Calculated properties

| Crystal | Symmetry | System | Method | Remark | Result | expt. |
|---|---|---|---|---|---|---|
| CrGaS$_{3}$ | Cmc2$_{1}$, No. 36 | - | r²SCAN+rVV10 | - | magnetic moment per atom 0.60 μ_B/atom | - |
| L12 CrNi$_{3}$ | - | uniaxial [001] strain of -2% | r²SCAN | - | near-Fermi-level density of states (DOS, window half-width ≈ 0.2 eV) 1.038 states/eV per atom; mean Fermi speed 2.182 10⁵ m/s; spin polarization near E$_{F}$ 80.71 %; maximum site-projected spin moment 2.655 μ_B; strain energy per atom 1.806 meV atom⁻¹; uniaxial stress (tension positive) -2.925 GPa | - |
| YCuOSe | P4/nmm | at 5 GPa | r²SCAN | - | min. optical phonon freq. at Γ (imag. as negative) 72.32 cm-1; mean electronic dielectric constant ε$_{∞}$ 7.057; orientationally averaged refractive index in the long-wavelength limit 2.657; signed birefringence (n$_{ε}$ − n$_{ω}$) -0.193 | - |
| r-BN | R3m, No. 160 | uniaxial [11$\bar{2}$0] strain of +1.5% | r²SCAN+rVV10 | - | mean transverse normal strain -0.147 % | - |
| B1 CdS | - | +3% isotropic strain within the (111) plane | SCAN0 | - | calculated E$_{g}$ 2.06 eV | unstrained CdS (wurtzite, P63mc): band gap 2.45 eV |
| CsRbAuF$_{6}$ | Cm, No. 8 | +3% isotropic strain within the (010) plane | mTASK | doubtful: the average over energy may be far from the value at the Fermi level itself, and can even change the other way | near-Fermi-level density of states (DOS, window half-width ≈ 0.2 eV) 0.614 states/eV per atom | - |
| Al$_{2}$B$_{2}$As$_{3}$P | Pm, No. 6 | - | HSE06 | - | calculated E$_{g}$ 0.79 eV | - |
| V$_{2}$WO$_{8}$ | Cm, No. 8 | - | MACE-MPA-0 (machine-learned potential) | - | polycrystalline shear modulus in the Voigt-Reuss-Hill approximation 50.14 GPa; VRH Young's modulus 126.7 GPa; Poisson's ratio (Hill) 0.263; polycrystalline longitudinal sound velocity 5.808 km s⁻¹; aggregate shear-wave velocity V$_{S}$ 3.292 km s⁻¹; θ$_{D}$^el 457.7 K | - |